{"formula": "P for Si in plane 1 (site 6, with 4 Ti and 3 Si as neighbours) at a contact of amorphous Ti0.50Si0.50 on Si, wide sample 4", "xc": "a tunnelling model on HSE06 + SOC", "log₁₀ of contact resistivity ρc in Ω-cm²": -9.25}
{"formula": "Si jump around site 3 (Si-O-Si bond angles of 117° and 130°) along O-Si⁴⁺-O in Si(111)/SiO2 interface model A", "xc": "PET-MAD (a learned potential)", "formation energy (reference: atom in c-Si) [eV]": 3.83, "net energy change on hopping [eV]": 0.374}
{"formula": "O/Os(0001) at +1% strain", "xc": "PET-MAD (a learned potential)", "O chemisorption energy at 1/4 ML [eV]": -3.58, "E_ads(O) from 1/4 to 1/2 ML [eV]": -3.17, "differential O chemisorption energy (1/2 → 1 ML) [eV]": -2.55, "ν(O–surface) at 1/4 ML coverage [cm^-1]": 511}
{"formula": "C-decorated (10-12) grain boundary of Ru (interstitial site no. 3)", "xc": "r²SCAN (VASP, on a learned potential's structure, mesh ang: 32)", "segregation energy normalised per defect [eV]": -0.0828}
{"formula": "O-decorated (10-12) grain boundary of Ru (interstitial site no. 1)", "xc": "r²SCAN (CP2K, on a learned potential's structure)", "grain boundary specific resistivity [fΩ m²]": 0.724}
{"formula": "In for Si in plane 3 (site 4, with 4 Si as neighbours) at a contact of amorphous Ti0.50Si0.50 on Si, sample 3", "xc": "a tunnelling model on r²SCAN (VASP, relaxed, spin orbit: False)", "log₁₀ of contact resistivity ρc in Ω-cm²": -9.02}
{"formula": "O/Ru(0001)", "xc": "BEEF-vdW (Quantum ESPRESSO)", "O chemisorption energy at 1/4 ML [eV]": -2.74, "ΔΦ at 1/4 ML [eV]": 0.34, "ν(O–surface) at 1/4 ML coverage [cm^-1]": 472}
{"formula": "As-doped a-Ti0.62(Si,Ge)0.38/Si0.5Ge0.5 contact stack (sample 1, dopant substituted for Ge at site 7 of the amorphous film, local environment of 8 Ti and 1 Si)", "xc": "r²SCAN (VASP, relaxed)", "segregation energy relative to the bulk [eV]": -1.37, "n-SBH change [eV]": 0.0112, "ΔV (doped − undoped) [Å3]": -0.729}